Calculated properties

Formula, Symmetry, Method, Bulk modulus [GPa]
tetragonal WZrS₄, "I-4, no. 82", MACE-MPA-0 (machine-learned potential), 21
trigonal Cu₂AlGaO₄, "P-3m1, no. 164", PBE+U, 153